Calculated properties

We ran r2SCAN on HSE06 geometries on a N substitutional on O neighboring a N substitutional on O (N_O–N_O) in hexagonal La2O3 (P-3m1) (charge +2, spin 1, on the O site with 6 La at a mean 2.73 Å and the O site with 4 La at a mean 2.39 Å, about Cs symmetry, nucleus: La with 6 O at 2.32 to 2.83 Å and 2 N at 2.61 to 2.93 Å, 2.93 Å from the atom with the most spin) (remark: the isotropic part lacks core polarization) and found that its isotropic ¹³⁹La hyperfine coupling a is 3.18 MHz and its axial ¹³⁹La hyperfine coupling b (A∥ = a + 2b) is 5.03 MHz.